Calculated properties

Pt5Se8Te2 (#156) was studied in optB88-vdW, where its density of states within about 0.4 eV of the Fermi energy equals 0.342 states/eV per atom.

the (11-20) AlSiCN surface (#156) (7.7 Å film) was studied in WC (remark: doubtful: it includes the strain energy of another functional's geometry), where its surface energy per unit area equals 2.6 J/m².

A (10-10) film of MgPd3Cu2 (about 7 Å thick ({211} on the underlying cubic axes)) was studied in r2SCAN (remark: doubtful), where its WF equals 4.6 eV.

A (110)-oriented film of B4CO4 (about 12 Å thick (on the ordered crystal's own axes), with S for the outermost O) was studied in HISS, where its computed VBM–CBM gap equals 3.9 eV.

In2Ca2S5 (#164) was studied in PET-OMAD-S+D3(BJ) (machine-learned potential), where its compression modulus equals 48 GPa.

Within PBEsol, a neutral Ba vacancy in Sn2BaGe2 (#139) (25-atom cell) is found to have a density of states within about 0.4 eV of the Fermi energy of 0.423 states/eV per atom.

the (001) calcium hexafluorotitanate surface (#225) (12.3 Å film) was studied in BEEF-vdW (remark: doubtful: it includes the strain energy of another functional's geometry), where its surface energy per unit area equals 0.3 J/m².

Within PBEsol, substitutional Ni on the Pt site in PtY2Si3 (#191) (1 in 4) is found to have a density of states within about 0.4 eV of the Fermi energy of 0.355 states/eV per atom.

the (10-11) Co6V7 surface (#166) (4.0 Å film) was studied in r2SCAN, where its mean nearest-neighbor separation equals 2.296 Å, its z_max − z_min of the slab's atomic positions equals 3.194 Å and its min. internuclear distance equals 2.255 Å.

AlCu4Co3 (#156) was studied in PBEsol, where its density of states within about 0.4 eV of the Fermi energy equals 0.693 states/eV per atom, its spin polarization near the Fermi level equals -49.08 % and its highest spin moment of any atom equals 1.642 μB.

Within PBEsol, a neutral Ga-on-Co antisite defect in GaCo2Fe (#123) (32-atom cell) is found to have a density of states within about 0.4 eV of the Fermi energy of 0.619 states/eV per atom, a spin polarization near the Fermi level of -24.69 %, a total spin moment m_s of the cell of 38.28 μB and a highest spin moment of any atom of 2.740 μB.

the (100) NiIrCaP2 surface (#119) (7.9 Å film) was studied in r2SCAN, where its surface energy per unit area equals 1.0 J/m².

Within r2SCAN, a neutral Sb vacancy (next to 4 Ga) in Al2Ga5As5Sb2 (#8) (42-atom cell, from the pure elements) is found to have a formation enthalpy of 2.5 eV.

Within rev-vdW-DF2, Pt3TeSe4S (#8) is found to have a density of states within about 0.4 eV of the Fermi energy of 0.278 states/eV per atom and an excess enthalpy over a mechanical mixture of Cm Pt3TeS5 and Cm Pt3TeSe5 of 5.304 meV atom⁻¹.

Within r2SCAN+rVV10, substitutional P on the Se site (site 2 of 6) in Pt3HfSe6Te2 (#156) (1 in 18) (remark: doubtful: it includes the strain energy of another functional's geometry) is found to have a ΔE_sub of 0.8 eV.

Within HSE06+D3, a 2D sheet of ZrTeS4 (#10) (2 layers) is found to have a valence band maximum below the vacuum level of 6.3 eV.

hexagonal yttrium(III) oxide (#164) was studied in DD-RSH-CAM, where its computed largest energy gap near the Fermi level equals 6.960 eV and its computed E_LUMO − E_HOMO equals 6.960 eV. In the lab, Y2O3 (Ia-3) shows a band gap of 5.5 eV.

Within HISS, a neutral W-on-Te antisite defect in a sheet of WSTe (48-atom cell) (remark: doubtful) is found to have a valence band maximum below the vacuum level of 5.9 eV.

AgFeKF6 (#5) was studied in optB88-vdW, where its magnetic moment equals 0.4 μ_B/atom.

the (100) HfNi2Ge2 surface (#139) (3.8 Å film) was studied in r2SCAN, where its mean nearest-neighbor separation equals 2.363 Å, its z_max − z_min of the slab's atomic positions equals 2.666 Å and its min. internuclear distance equals 2.280 Å.

Within vdW-DF2, V2WRh (P4/mmm) (remark: doubtful) is found to have a mean magnitude of the group velocity on the Fermi surface of 2.504 10⁵ m/s.

Within PBEsol, Pt3RuCa2Si4 (#115) is found to have a density of states within about 0.4 eV of the Fermi energy of 0.381 states/eV per atom.

Substitutional Sc on the Ti site in Ti2Ta5C7 (#166) (16.7% Sc) was studied in r2SCAN, where its lattice constant a equals 3.142 Å, its cell length c equals 53.81 Å, its average bond length at the dopant site (6 nearest neighbors) equals 2.263 Å and its change in average atomic volume equals 0.880 %.

W3Nb13 (#38) was studied in optPBE-vdW, where its density of states within about 0.4 eV of the Fermi energy equals 1.193 states/eV per atom.

The (101) surface of KMnCl3 (P4/mbm) (8.1 Å film) was studied in SCAN+rVV10 (remark: not the ground state), where its electron affinity (EA) equals 3.4 eV.

Within PET-MAD-S 1.6 (machine-learned potential), Cd2SeTe (#129) is found to have a cell volume per atom of 26 A^3/atom.

A neutral Mg vacancy in Al3Ga2PdMg3 (#157) (27-atom cell, from the pure elements) was studied in rSCAN (remark: doubtful: it includes the strain energy of another functional's geometry), where its formation enthalpy equals 1.5 eV.

Within r2SCAN, CoRu8 (C2/m) is found to have a cell volume per atom of 13 A^3/atom.

Within r2SCAN, substitutional Sn on the Nb site in NbTiGe (#139) (1 in 10) is found to have a ΔE_sub of 1.7 eV.

The (10-10) surface of Y2Fe3Al (P63/mmc) (13.4 Å film) was studied in r2SCAN, where its WF equals 2.9 eV.

the (110) RuMo2Ti2 surface (#139) (4.4 Å film) was studied in rMS-RPBEl, where its WF equals 4.2 eV.

Within optB88-vdW, Hf2SSe3 (#31) is found to have an orientationally averaged effective hole mass (harmonic average) of 0.278 m_0.